We ran RPBE//r2SCAN+rVV10 on the reaction HfI* + Cl* + HI(g) → HfI2* + HCl(g) at a top Hf atom (originally bonded to 4 O and 3 Cl) on chlorinated (1̄11) facet of m-HfO₂ carrying 9.2 Cl per square nanometre (1.31 nm² supercell) (remark: not checked against measurements; includes the strain of a crowded layer; may include a rearrangement of the surface) and found that its reaction energy of ligand uptake is 0.24 eV.